DFT results

## α-quartz SiO2 (P3221, no. 154), zirconium-oxygen pair (Zr_Si–O_i), charge +2, spin 1, about C1 symmetry, nucleus: O with 2 Si at 1.61 to 1.62 Å, 2.57 Å from the atom with the most spin
PBEsol on HSE06 geometries results
isotropic ¹⁷O HFCC: -1.41 MHz
¹⁷O anisotropic hfi parameter (A∥ − a)/2: -2.14 MHz
¹⁷O quadrupolar coupling constant C_Q: -5.08 MHz
site spin magnetisation (Voronoi-cell integration): 0.022 electrons

## a-HfO2 with a surface OH coverage of 6.7 per nm², reaction MoCl5 → MoCl4* + Cl* at a full inhibitor layer of bis(dimethylamino)dimethylsilane (bound by SiMe2(NMe2)2 + H* → SiC4H12N* + C2H7N; 1.7 per nm²), in-plane cell area 1.19 nm², pressure of the gas 10 Pa
transition-state theory on optB88-vdW//r2SCAN+rVV10 results
remark: not checked against measurements; a higher saddle may lie on the way; a surface atom is drawn up, over an unknown barrier; an unconfirmed saddle; one patch of a glass that a learned potential made; with estimated vibrations
base-10 logarithm of the reverse rate coefficient in s⁻¹ at 400 °C: 0.5

## Si0.75Ge0.25 (001) 2x1, clean, fully strained to Si, in-plane strain −1.0%, reaction PH3(g) → PH2* + H* (dissociative adsorption) at the two atoms of one dimer (bare Ge and bare Ge), A = 2.36 nm² per surface cell
r2SCAN+rVV10 results
remark: not checked against measurements; one random arrangement of the alloy
product energy referenced to the separated reactants: -1.61 eV

## amorphous Ga-Zn mixed oxide with a molar Ga-to-Zn ratio of 5:1, H atom (neighbours Zn at 1.83 Å (which has 4 O); nearest O at 2.27 and 2.40 Å) with the most spin in its sphere at interstitial H (charge 0; as H on metal; nearest metals Zn at 1.8 Å, Zn at 2.3 Å, Ga at 2.5 Å, Ga at 2.9 Å and Ga at 3.1 Å)
DFT (r2SCAN) results
remark: a learned potential made the glass; this form is never the stable one in HSE06
s-orbital spin population in the atom's PAW sphere: 0.303 electrons

## Ge(110), with one H on each top Ge atom, etch step (*Ge)(*GeH)2GeF + HF(g) + NH3(g) → (*Ge)(*GeH)GeF2 + *GeH2 + NH3(g) (HF breaking the Ge-Ge chain bond, with NH3 as the proton's relay), 1.36 nm² cell
HSE06-D3(BJ)//r2SCAN+rVV10 results
remark: its k-points omit Γ, so the gap may be too wide
theoretical electronic band gap of the thin slab prior to the step, with surface states included: 2.48 eV
slab valence band maximum (VBM) including surface states, relative to vacuum, before reaction: -5.36 eV
vacuum-referenced lowest unoccupied eigenvalue of the slab prior to the step: -2.88 eV
theoretical HOMO–LUMO gap of the thin slab at the transition state, including surface states: 2.21 eV
theoretical HOMO–LUMO gap of the thin slab after the step (including surface states, any gaseous product removed): 2.41 eV
E_HOMO of the reacted slab (E_vac = 0, any gas product removed): -5.45 eV

## gas-phase reaction [Lu(OtBu)3]2 → 2 Lu(OtBu)3
PBE0-D3(BJ) results
remark: not checked against measurements
enthalpy of dissociation at 298 K: 324.0 kJ/mol
entropy change of the reaction at 298 K and 1 bar: 273 J/(mol K)

## zinc-blende InP (F-43m), vacancy of P, net spin 1 μB at charge +2 and 0 μB at charge +1
hybrid DFT (HSE06) results
remark: one charge is never the lowest (negative U); one vibration describes it poorly; from an extrapolated curve; such values missed their lab check
S (q = +2, from the q = +1 geometry): 100

## amorphous In-Zn mixed oxide with a molar In-to-Zn ratio of 1:2, Zn atom (neighbours O at 1.93, 1.95, 1.96 and 2.05 Å; nearest metal Zn at 3.02 Å; 2.3 Å from the defect) at interstitial H (charge +1; as a hydroxyl; nearest metals Zn at 2.3 Å, In at 2.6 Å, In at 2.8 Å, In at 2.9 Å and Zn at 3.2 Å)
r2SCAN ΔSCF results
remark: not checked against measurements; a learned potential made the glass; without the cell's charged background, about 0.2 eV higher per unit of positive charge
zinc 2p core-level binding energy minus its mean value in the film without defects: 0.00 eV

## Si(100)-(2×1), with one H on each dimer atom, butanethiol adsorbed, 1.18 nm² cell
optB88-vdW//r2SCAN+rVV10 results
remark: not checked against measurements
non-dissociative adsorption energy (negative if bound): -0.51 eV

## KTaO3 with the perovskite structure, stress-free, space group Pm-3m, pseudocubic axes a ≤ b ≤ c
DFT-LDA results
remark: the same calculation in r2SCAN+rVV10 missed its lab check; the soft mode is very sensitive to the pseudopotentials
soft phonon frequency for polarization along a: 104 cm⁻¹
frequency of the b-polarised soft phonon: 103 cm⁻¹
soft-mode frequency ω_s in the c direction: 103 cm⁻¹
soft-mode fraction of the ionic dielectric tensor component ε_ion,aa: 0.94
ratio of the soft-mode dielectric strength to the ionic permittivity along b: 0.94
soft-mode fraction of the ionic dielectric constant along c: 0.94

## reaction between adsorbed Ti(N(CH3)2)(NH) and adsorbed atomic hydrogen giving adsorbed Ti(NH) and HN(CH3)2 on the (100) surface of TiN terminated by nitrogen and titanium
rev-vdW-DF2 results
remark: this method missed its lab check; the saddle is only one stage's, and another may be higher; DFT didn't follow the whole path
activation energy relative to the separately adsorbed reactants: 1.43 eV

## amorphous Si3N4 with 4.3 NH2 and 4.3 NH per nm², reaction BuSH → SBu* + H* (by S-H scission, opening one of the surface's Si-N bonds; BuSH = butanethiol), 1.16 nm² cell, gas at 10 Pa
transition-state theory on HSE06-D3(BJ)//r2SCAN+rVV10 results
remark: r2SCAN+rVV10 missed its lab check on sticking probabilities; its edge-sharing tetrahedra may be unusually reactive; one patch of a glass that a learned potential made; the product can fall back, so it assumes a further step that takes 1 s; the slab has a lower form; with estimated vibrations
log10 of the net rate per site in s⁻¹ at 150 °C, ignoring competing reactions: -5.9
log10 of the net rate per site in s⁻¹ at 250 °C, ignoring competing reactions: -7.5
log10 of the net rate per site in s⁻¹ at 350 °C, ignoring competing reactions: -8.6
log10 of the net rate per site in s⁻¹ at 450 °C, ignoring competing reactions: -9.3